Computed values

MACE-MPA-0 (machine-learned potential) gives HfTa3Zr4 (space group Cmmm) a volume per atom of 21.1 Å3/atom. SCAN predicts that Zr2S3 (space group C2/m) has a volume per atom of 20.4 Å3/atom. r²SCAN+SOC predicts that BaO4Sr3 (space group Pm-3m) has a volume per atom of 18.4 Å3/atom. r²SCAN predicts that CdH12TeO9 (space group R3) (at 3 GPa) has a volume per atom of 8.8 Å3/atom.